- monoclinic K$_{3}$Ta$_{2}$AsSe$_{11}$ (space group Cc, #9): r2SCAN+rVV10 effective mass of electrons 1.30 m0